When K8HfNb7O24 (space group R3m) is calculated with DFT-r2SCAN (remark: the magnetic order is undecided), the largest site-resolved magnetic moment is 0.08 μB, the μ_0M_s is 0.02 T, the unsigned degree of spin polarisation at E_F is 56 % and the energy of the lowest non-ferromagnetic order relative to the ferromagnetic state is 1 meV per magnetic atom.